Calculations on a single Zn adatom on Mo(110), with half a layer of O in threefold hollows (2×1) (unreacted with the surface) with RPBE (remark: the same calculation in r2SCAN+rVV10 missed its lab check) yield a binding energy against the free atom (positive if bound) of 0.35 eV.

Calculations on a single Pt adatom on W(110), with half a layer of O in threefold hollows (2×1) (unreacted with the surface) with DFT (PBEsol) (remark: the same calculation in r2SCAN+rVV10 missed its lab check; the program warned about an electronic state) yield a binding energy against the free atom (positive if bound) of 6.02 eV.